Calculations on MnAu2Zn (Fm-3m, #225) with r²SCAN yield a slope of ln(magnetic moment) vs. ln(volume) of 0.34 and a K of 125 GPa.